Calculations on a Zn atom (bonded to 4 O; 3.87 Å from the defect) at an O vacancy holding two H (charge +2; as one H on metal and a hydroxyl; the missing O was bonded to 4 In; nearest metals In at 2.3 Å, In at 2.3 Å, In at 2.3 Å, In at 2.6 Å and Ga at 3.6 Å) in underdense amorphous InGaZnO4 of density 5.53 g/cm³ with HSE06 on r2SCAN geometries (remark: such values missed their lab check; a learned potential made the glass) yield a quadrupole coupling C_Q of ⁶⁷Zn of -22.9 MHz.
Calculations on an O atom (in Cl2OV; bonded to V; accepting an H bond from O) of the adsorbed product of the step O-H* + VOCl3 → O-VOCl2* + HCl on hydroxylated α-cristobalite SiO2(101) (single silanols, 4.9 OH/nm²) (coverage 0.61 per nm²) with r2SCAN+rVV10 (remark: the product may have lower forms) yield a bond length O-V of 1.57 Å, a hydrogen-bond length from H to its acceptor (accepted from O) of 1.98 Å and a height above the adsorbate-free surface's top heavy atom of 1.4 Å.
Calculations on tetrakis(dimethylamido)hafnium adsorbed on a full inhibitor layer of methanesulfonic acid (bound by MeSO3H → CH3SO3* + ½ H2; 5.7 per nm²), less one molecule per cell, on clean Ru(0001) (1.57 nm² cell) with transition-state theory on optB88-vdW//r2SCAN+rVV10 (remark: not checked against measurements; the inhibitors move aside, over an unknown barrier; with estimated vibrations) yield a Arrhenius activation energy of molecular desorption (250 °C) of 1.65 eV, a log10 of the rate constant of molecular desorption in s⁻¹ (150 °C) of 3.9, a log10 of the rate constant of molecular desorption in s⁻¹ (250 °C) of 7.7 and a log10 of the rate constant of molecular desorption in s⁻¹ (350 °C) of 10.2.
With HSE06, we obtain for an Si2N• center near the Si3N4/Si(001) interface (1.6 Å into the amorphous Si3N4 from interface 1, total charge 0, reaction: N-H + H′2 → N-H′ + HH′) (remark: one path at one site in one model; an end point may not be fully relaxed; not checked against measurements) an energy of the initial state relative to the neutral passivated site alone and H2 in the gas of 0.66 eV and an energy of the final state relative to the neutral passivated site alone and H2 in the gas of 0.66 eV.
With HSE06, we obtain for Pt on Si's site in diamond cubic Si in Fd-3m (net spin 0 μB at charge 0 and 1 μB at charge -1) (remark: the spin is unsure) a transition level above valence band (0/-1) of 0.89 eV and a transition level below conduction band (0/-1) of 0.25 eV. Experiment gives Si (Fd-3m) a defect level above the valence band of 0.89 eV (for Pt, acceptor (0/-)) and a defect level below the conduction band of 0.23 eV (for Pt, acceptor, -/0, substitutional).
With ωB97M-V//r2SCAN+rVV10 with a CCSD(T) cluster correction, we obtain for the reaction N-AlMeCl* + NH3 → N-AlCl(NH2)* + CH4 (co-reactant's ligand exchange; following N-H* + AlMe2Cl → N-AlMeCl* + CH4; the grafted Al is bonded to one N and two NH2 of the surface) on β-Si3N4(0001) with 6.0 NH2 and 6.0 NH per nm² (1.50 nm² cell) (remark: not checked against measurements) an adsorption energy before reaction (negative if bound) of -0.39 eV, a reaction energy (from the separated reactants to the separated products) of -0.97 eV, a reaction energy (from the separated reactants to the adsorbed products, before desorption) of -1.15 eV and a desorption energy of the gaseous product of 0.18 eV.